According to PET-OMAD-S (machine-learned potential), CsNaCdSe2 (I-4m2) has a wavenumber of the lowest-lying optical phonon at the Brillouin zone centre (negative if imaginary) of 43.47 cm⁻¹.